{"compound": "Ag₂Al₂SSe₃", "space_group": "C2, #5", "method": "DFT (PBEsol)", "average volume per atom [Å³/atom]": 23.1}
{"compound": "CaLaCuGa", "space_group": "F-43m", "method": "mBEEF", "average volume per atom [Å³/atom]": 24.8}
{"compound": "strontium nickel germanide (SrNiGe₃)", "space_group": "I4mm, #107", "method": "N12", "average volume per atom [Å³/atom]": 18.3}
{"compound": "Cu4Si", "space_group": "I4/m", "method": "PET-MAD-S 1.6 (machine-learned potential)", "average volume per atom [Å³/atom]": 11.6}